Computed values

orthorhombic Ag2CoNb4 (No. 65) by HSE06 -> incompressibility 179 GPa